Computed values

monoclinic HfTaSe₂Te₂ (P2/m, monoclinic) / rVV10 / theoretical band gap: 0.00 eV
rhombohedral Sr₂CaAl₉ (R3̄m, rhombohedral) / PBEsol / density of states within about 0.4 eV of the Fermi level: 0.412 states/eV per atom
MgScZr (P4/nmm), neutral O interstitial, 24-atom cell / r²SCAN / density of states within about 0.4 eV of the Fermi level: 0.841 states/eV per atom
Ru3GeSi2 (P4/mmm) / r2SCAN-L (remark: doubtful: it includes the strain energy of another functional's geometry) / energy of formation: -0.37 eV per atom
K2CdN12 (C2/m), neutral K vacancy, 45-atom cell / PBEsol / mean outward shift of the defect site's first shell of neighbours: 0.229 Å / largest shift of a host atom: 0.510 Å
monoclinic NaSbS₂ (C2/m, monoclinic) / r²SCAN (remark: doubtful) / hole mass (harmonic mean over directions): 1.068 m_e
Mg3Cd3Zn2O8 (Amm2), neutral Zn-on-Cd antisite (site 1 of 2), 32-atom cell / HSE06 / theoretical widest gap near the Fermi level: 1.903 eV / theoretical gap between filled and empty levels: 1.903 eV
hexagonal YRu₆P₄ (P6̄m2, hexagonal), neutral Ru vacancy (V_{Ru}) (11-fold site), 33-atom cell, from the pure elements / MS0 (remark: doubtful: it includes the strain energy of another functional's geometry) / defect formation energy: 1.97 eV
monoclinic Mo₃RuCN (C2, monoclinic) / rev-vdW-DF2 / density of states within about 0.4 eV of the Fermi level: 0.670 states/eV per atom
VAu3 (P63/mmc), (0001) surface, 9.2 Å film / r²SCAN (remark: not the ground state; doubtful: it includes the strain energy of another functional's geometry) / surface energy: 0.96 J/m²
NaInSe2 (R-3m), (11-20) surface, 6.0 Å film / PBEsol / ionization potential: 4.70 eV
monoclinic Ag₃Zn₃Ga₂ (C2/m, monoclinic) / LDA / density of states within about 0.2 eV of the Fermi level: 0.273 states/eV per atom